First-principles data

ZrO2:Al (Pca2₁, 12.5% cation-site substitution, 3.12% of O sites vacant for charge balance), (001) film at +2% biaxial strain, one quasi-random Zr28Al4O62 cell; r2SCAN+rVV10 (remark: not checked against measurements; the polar phase is strongly distorted; a more distorted form of the stress-free polar phase is lower; linear only in small fields); mean static relative permittivity at constant strain: 33.3; out-of-plane static dielectric constant at fixed strain: 45.1; clamped static relative permittivity along a (long axis): 22.4; constant-strain static dielectric constant, b-axis component: 32.3; ε33^S (static, polar axis c): 45.1
Gd-doped tetragonal (P42/nmc) Hf0.75Zr0.25O2 with Gd on 6.25% of cation sites and compensating vacancies on 1.56% of O sites, stress-free, one quasi-random Hf23Zr7Gd2O63 cell; r²SCAN (remark: the same calculation in r2SCAN+rVV10 missed its lab check); mean static relative permittivity at constant strain: 61.9; smallest principal value of εr^S (static): 20.7; intermediate principal static dielectric constant (strain-clamped): 71.7; highest principal component of the static clamped-strain permittivity: 93.4